First-principles data

CsGaSe2-mC16, constrained to the CsAlSe2 lattice by DFT-r2SCAN (remark: without LO-TO splitting) → highest Γ-point phonon frequency 292 1/cm